formula & symmetry & functional & energy of formation [eV/atom] \\
\hline
Cs3GaBr4 & Pmn21 & r2SCAN+rVV10 & -1.6 \\
Na4AgF5 & Immm & r2SCAN & -2.6 \\
Ca3CuZn2 & Pnma & r2SCAN & -0.2 \\
Tl3Tb2ErSe6 & C2/m & r2SCAN+rVV10 & -1.6 \\
Au12Zn5Al2 & C2/m & r2SCAN & -0.2 \\
Y2ZnGe3 & Pnma & r2SCAN & -0.7 \\
MgFeRh4Ga2 & P4/mmm & r2SCAN & -0.7 \\
lithium astatide (LiAt) & P63mc & r2SCAN+rVV10 & -1.1 \\
Ba2AgAu2 & Immm & r2SCAN & -0.6 \\
Cs2TlLaO4 & I-4 & r2SCAN+rVV10 & -1.9 \\
Ca7Si3N2 & P2/m & r2SCAN & -0.7 \\
Y2Pt3CuSi4 & P-4m2 & r2SCAN & -1.1 \\
ThZnPN & R-3m & r2SCAN & -1.4 \\
YbPdIn2 & Cmcm & r2SCAN & -0.7 \\
Sc2Mg3 & R-3m & r2SCAN & 0.0 \\
Y2Fe3Ir2B4 & Fmmm & r2SCAN & -0.5 \\
V2CSe2 & R-3m & r2SCAN+rVV10 & -0.8 \\
CaEu2I6 & P-31m & r2SCAN+rVV10 & -1.8 \\
AmAtF & P4/nmm & r2SCAN+rVV10 & -2.7 \\
YP7 & P21/c & r2SCAN & -0.4 \\
MgMnGa2O6 & R3 & r2SCAN+U & -2.3 \\
Cm(OH)2F & P21/m & r2SCAN & -2.5 \\
CrUSe3 & Pnma & r2SCAN & -1.3 \\
V8Mo & I4/mmm & r2SCAN & 0.0 \\
GaPuO3 & Pnma & r2SCAN+U & -2.9 \\
Li3Pu2HfSe6 & C2/m & r2SCAN & -1.7 \\
Ba2AgZn3Al4 & P-4m2 & r2SCAN & -0.2 \\
CaMg2AsP & P3m1 & r2SCAN & -1.1 \\
K2Sc2TiS6 & C2/m & r2SCAN & -1.9 \\
Rh2CuAl8 & C2/m & r2SCAN & -0.5 \\
Ni3Te4 & Fd-3m & r2SCAN & -0.2 \\
K2SeF6 & P-3m1 & r2SCAN & -2.4 \\